gas-phase reaction Y(iPr)3 → YH(iPr)2 + propene by ωB97M-V//PBE0-D3(BJ) (remark: not checked against measurements; the saddle lies below the separated products) → Δ‡H at 298 K (one step) 57.2 kJ mol⁻¹, one-step activation free energy at 298 K and 1 bar 63 kJ mol⁻¹, one-step activation free energy at 500 K and 1 bar 66 kJ mol⁻¹, one-step activation free energy at 700 K and 1 bar 68 kJ mol⁻¹